DFT results

MgCdSSe in Pmm2, at 1 GPa by AM05 => cell volume per atom 25.1 Å3/atom
ordered Cd0.75Zn0.25Te0.75S0.25 in Pmm2, no. 25, -2% strain applied along the [001] axis by DFT-PBEsol => lowest Γ-point phonon frequency excluding acoustic modes (imaginary reported as negative) 29.78 cm⁻¹
Ca2HN2 in C2/c, no. 15 by DFT-PBEsol (remark: without LO-TO splitting) => highest Γ-point phonon frequency 1301 cm⁻¹
cadmium germanium nitride (CdGeN2) in R3m, no. 160 by r²SCAN+D3(BJ) => volumetric mass density 6.576 g cm⁻³, average distance from each atom to its closest neighbor 1.919 angstrom, a 3.281 angstrom, unit-cell edge length c 17.32 angstrom, mean bond length between the Cd site and its 4 nearest neighbours 2.194 angstrom